{"formula": "ZrWS3Se", "sg": "P3m1, no. 156", "xc": "DFT (PBEsol)", "density of states within about 0.2 eV of the Fermi level [states/eV per atom]": 0.285}
{"formula": "B2NP", "sg": "C2/m, no. 12", "xc": "PBE+D3(BJ)", "electron effective mass [electron masses]": 0.23}